BaMg2Ag4 (I4/mmm, no. 139) by TM => 589 nm reflectivity 69.37 %, optical constant n at 589 nm 1.349, k (589 nm) 3.478, optical constant n at 193 nm 0.826, k (193 nm) 1.313
V5Ir (Cmmm) by DFT-PBEsol => 589 nm reflectivity 61.61 %, optical constant n at 589 nm 3.490, optical constant n at 193 nm 1.052
AlB2N2Sb (P3m1) by rSCAN => 589 nm reflectivity 14.14 %, optical constant n at 589 nm 1.695, k (589 nm) 0.796, optical constant n at 193 nm 2.881, k (193 nm) 1.394
hexagonal graphite (C), +1.5% [1-100] uniaxial strain by MS2 => 589 nm reflectivity 27.38 %, optical constant n at 589 nm 2.505, k (589 nm) 1.230, optical constant n at 193 nm 0.805, k (193 nm) 0.564 [observed: unstrained C (graphite, P63/mmc): refractive index 2.5 (at 589 nm)]
Ni3Pb (Pm-3m, no. 221), in the Pd3Pb lattice by AM05 (remark: doubtful) => 589 nm reflectivity 47.58 %, optical constant n at 589 nm 2.817, k (589 nm) 2.632, optical constant n at 193 nm 0.948, k (193 nm) 1.877
Cd5Al2 (I4/mmm, no. 139), at p = 2.5 GPa by DFT-PBEsol => 589 nm reflectivity 82.12 %, optical constant n at 589 nm 2.301, k (589 nm) 6.370, optical constant n at 193 nm 0.175, k (193 nm) 1.740
Pt4CuAl5 (P4/mmm) by rev-vdW-DF2 (remark: doubtful) => 589 nm reflectivity 62.45 %, optical constant n at 589 nm 2.102, k (589 nm) 3.574
Ge2Sn2STe3 (P4/mmm) by DFT-PBEsol => 589 nm reflectivity 73.32 %, optical constant n at 589 nm 3.418, k (589 nm) 5.633, optical constant n at 193 nm 1.409, k (193 nm) 2.052
epsilon1-Cu3Ge (Pmmn) by DFT-r2SCAN => 589 nm reflectivity 49.76 %, optical constant n at 589 nm 2.804, k (589 nm) 2.803, optical constant n at 193 nm 1.465, k (193 nm) 2.058
HCl (Fm-3m), at 1.5 GPa by r2SCAN+rVV10 => 589 nm reflectivity 35.99 %, optical constant n at 589 nm 3.665, k (589 nm) 1.069, optical constant n at 193 nm 0.131, k (193 nm) 1.615
ScB3N4 (Amm2, no. 38), Ima2-ordered by DFT-PBEsol => 589 nm reflectivity 23.15 %, optical constant n at 589 nm 2.849, k (589 nm) 0.125, optical constant n at 193 nm 2.502
SnSb2O6 (C2/c, no. 15) by DFT-PBEsol (remark: doubtful: two programs disagree under PBEsol) => 589 nm reflectivity 19.24 %, optical constant n at 589 nm 2.155, k (589 nm) 0.849
Pd4NiAgSn2 (P4/nmm, no. 129), in the Pd4AgAuSn2 lattice by DFT-r2SCAN => 589 nm reflectivity 55.27 %, optical constant n at 589 nm 1.605, k (589 nm) 2.751, optical constant n at 193 nm 1.621, k (193 nm) 1.866
Ti3InN (Pm-3m, no. 221) by DFT-PBEsol => 589 nm reflectivity 55.53 %, optical constant n at 589 nm 4.633, k (589 nm) 3.153, optical constant n at 193 nm 1.241, k (193 nm) 2.381
KBiN2 (Fd-3m, no. 227), in the KTaN2 lattice by DFT-PBEsol => 589 nm reflectivity 25.64 %, optical constant n at 589 nm 2.105, k (589 nm) 1.297, optical constant n at 193 nm 1.790, k (193 nm) 1.194
CsAgBr2I (I4/mmm) by DFT (LDA) => 589 nm reflectivity 7.463 %, optical constant n at 589 nm 0.928, k (589 nm) 0.542, optical constant n at 193 nm 2.216, k (193 nm) 0.946
FeAg2Cu3Sn6 (P3m1, no. 156) by DFT-r2SCAN => 589 nm reflectivity 73.83 %, optical constant n at 589 nm 2.354, k (589 nm) 4.974, optical constant n at 193 nm 0.862, k (193 nm) 1.939
full-Heusler ScPd2Pb by MS1 => 589 nm reflectivity 50.78 %, optical constant n at 589 nm 1.757, k (589 nm) 2.584, optical constant n at 193 nm 1.669, k (193 nm) 2.424
Ca3Ga2O6 (I4/mmm), +2% uniaxial strain along [100], other dimensions held by GW (G₀W₀@PBE) => 589 nm reflectivity 9.585 %, optical constant n at 589 nm 1.897, k (589 nm) 0.000, optical constant n at 193 nm 2.180, k (193 nm) 0.234
Hf2VIn (P4/mmm), +0.5% biaxial strain in the (001) plane by DFT-PBEsol => 589 nm reflectivity 50.02 %, optical constant n at 589 nm 4.168, k (589 nm) 2.578, optical constant n at 193 nm 1.162, k (193 nm) 1.951
Rb2AgLuF6 (Fm-3m, no. 225) by DFT-PBEsol => 589 nm reflectivity 5.145 %, optical constant n at 589 nm 1.587, k (589 nm) 0.000, optical constant n at 193 nm 1.734, k (193 nm) 0.226
RbKAg2Cl6 (P-1), at 8 GPa by rSCAN => 589 nm reflectivity 10.69 %, optical constant n at 589 nm 1.131, k (589 nm) 0.724, optical constant n at 193 nm 2.159, k (193 nm) 0.249
TiVCr2N4 (Pmmm, no. 47) by DFT-PBEsol (remark: doubtful) => 589 nm reflectivity 55.54 %, optical constant n at 589 nm 2.208, k (589 nm) 3.094, optical constant n at 193 nm 2.294, k (193 nm) 1.946
Ti2NbB4 (Immm, no. 71) by DFT-r2SCAN => 589 nm reflectivity 51.22 %, optical constant n at 589 nm 3.370, optical constant n at 193 nm 2.236, k (193 nm) 2.239